Calculated properties

sixth transition state in the aqueous oxidation of the Ge-Si bond of Ge(OH)3-SiH3 (a cluster model of SiGe) by peracetic acid with HF, 3 further explicit waters, etchant at 1 mol/L, its parts already together, multistep oxidation; at this point: H transfer; ωB97M-V/SMD//B3LYP-D4; intrinsic atomic orbital charge on the central Ge: 0.88 e; intrinsic atomic orbital charge on the leaving Si: 1.07 e
second transition state in the aqueous cleavage of the Ge-Si bond of Ge(OH)2-Si on an edge of a ten-atom cage cut from silicon and capped with H, as on a (100) face, with Si elsewhere (a cluster model of SiGe) by water, 3 further explicit waters, in pure water, direct path with no adduct; at this point: H transfer; ωB97M-V/SMD//B3LYP-D4; intrinsic atomic orbital charge on the central Ge: 1.35 e; intrinsic atomic orbital charge on the leaving Si: -0.28 e
TS3 structure on the aqueous-phase pathway for Ge–Si scission of Ge(SiH3)(OH)F-SiH3 (a molecular model of SiGe) by the OH⁻ anion, 3 further explicit waters, etchant at 1 mol/L, associative path; at this point: H transfer; ωB97M-V/SMD//B3LYP-D4; intrinsic atomic orbital charge on the central Ge: 1.32 e; intrinsic atomic orbital charge on the leaving Si: -0.04 e